Sc3CuAu2In3 (P-62m)
functional: DFT (r2SCAN)
mean Bader atomic volume of scandium: 11.8 Å3
mean Bader atomic volume of copper: 17.2 Å3
mean Bader atomic volume of gold: 28.3 Å3
mean Bader atomic volume of indium: 22.4 Å3